{"compound": "Zr2Cu2SiGeAs2", "space_group": "P-4m2, #115", "method": "HSE", "remark": "doubtful: it includes the strain energy of another functional's geometry", "ZrCuGeAs–ZrCuSiAs mixing energy (P4/nmm endmembers as reference) [meV/atom]": 1.568}